{"compound": "SrHOCl", "space_group": "P6_3mc", "system": "biaxially strained by +2.25% in the (11-20) plane", "method": "HSE06", "lattice constant a [Å]": 4.215, "lattice constant c [Å]": 10.26, "density [g/cm³]": 3.005, "mean distance to the nearest neighbour [Å]": 1.831, "shortest distance from H to its first shell of neighbours [Å]": 0.966, "longest distance from H to its first shell of neighbours [Å]": 0.966}